DFT results

Q: What does M11-L give for cristobalite-type GeO₂ in P4₁2₁2, No. 92 (-2.4% uniaxial strain along [110])?
A: The hole effective mass mh* harmonically averaged over directions is 2.964 mₑ.

Task: estimate the MVS result for Ge₄RuP₄ in P1, No. 1 (-1.5% uniaxial strain along [100]).
Answer: hole effective mass mh* harmonically averaged over directions 0.996 mₑ

Task: estimate the LMBJ result for BaSrHgP₂ in Cmc2₁, No. 36.
Answer: hole effective mass mh* harmonically averaged over directions 0.356 mₑ

Q: What does r²SCAN+D4 give for C₅H₁₀N₂O₇P₂ in P-1, No. 2?
A: The hole effective mass mh* harmonically averaged over directions is 3.672 mₑ.

Q: What does GGA-PBEsol give for CaLi4P2 in R-3m?
A: The hole effective mass mh* harmonically averaged over directions is 0.405 mₑ and the median optical transition energy E_med is 3.873 eV.

Task: estimate the HSE06+D3 result for C₁₂H₁₀Cl₂HgN₂O₄ in P-1, No. 2 (-4.5% biaxial strain in the (001) plane) (remark: doubtful).
Answer: hole effective mass mh* harmonically averaged over directions 1.953 mₑ

Q: What does LDA give for C₉H₆AuClN₃PS₃ in P-1, No. 2 (at 2 GPa)?
A: The hole effective mass mh* harmonically averaged over directions is 1.803 mₑ.

Task: estimate the AM05 result for CuZnAlSe₃ in Cm, No. 8 (remark: doubtful).
Answer: hole effective mass mh* harmonically averaged over directions 0.878 mₑ

Q: What does HLE17 give for C₁₂H₃₀I₄N₂ in C2/m, No. 12 (at 3 GPa) (remark: doubtful)?
A: The hole effective mass mh* harmonically averaged over directions is 3.818 mₑ.

Task: estimate the GGA-PBEsol result for Ba₂Si₃O₈ in P2₁, No. 4 (+1.5% biaxial strain in the (001) plane, other dimensions held) (remark: doubtful).
Answer: hole effective mass mh* harmonically averaged over directions 5.047 mₑ

Task: estimate the rVV10 result for C₆H₆In₂F₂O₄ in P-1, No. 2 (at 1 GPa) (remark: doubtful).
Answer: hole effective mass mh* harmonically averaged over directions 2.555 mₑ

Q: What does r²SCAN give for HgPbS₂ in P-4m2, No. 115 (remark: doubtful)?
A: The hole effective mass mh* harmonically averaged over directions is 1.010 mₑ.

Q: What does GGA-PBEsol give for ScZn₃AlO₆ in R3m, No. 160?
A: The hole effective mass mh* harmonically averaged over directions is 1.083 mₑ.

Q: What does r²SCAN give for ordered Hf₀.₄Zr₀.₄Ti₀.₂O₂ in R3m, No. 160?
A: The hole effective mass mh* harmonically averaged over directions is 0.830 mₑ.

Q: What does r²SCAN give for SrCu₆F₈ in R-3, No. 148 (+2.25% biaxial strain in the (0001) plane) (remark: doubtful)?
A: The hole effective mass mh* harmonically averaged over directions is 5.254 mₑ.

Task: estimate the HSE06+D3 result for Kr in Fm-3m, No. 225 (at 4 GPa) (remark: doubtful).
Answer: hole effective mass mh* harmonically averaged over directions 1.159 mₑ